DFT results

Q: What does PBEsol give for rhombohedral ordered K2S0.5Se0.5 in R-3m, #166?
A: The calculated lowest direct band-gap energy E_dir is 2.254 eV.

Task: estimate the r2SCAN+D4 result for RbAg2H3 in Immm.
Answer: calculated band gap 1.51 eV

Task: estimate the SevenNet-l3i5 (machine-learned potential) result for tetragonal ordered ZnS0.8Te0.2 in I-4, #82.
Answer: Voigt–Reuss–Hill shear modulus 25.36 GPa, polycrystalline Young's modulus (Hill) 67.12 GPa, single-crystal elastic constant C11 90.69 GPa, single-crystal elastic constant C12 46.07 GPa, single-crystal elastic constant C13 53.11 GPa and single-crystal elastic constant C33 84.54 GPa

Task: estimate the WC result for Ta5Al in Cmmm.
Answer: density of states within about 0.2 eV of the Fermi energy 0.956 states/eV per atom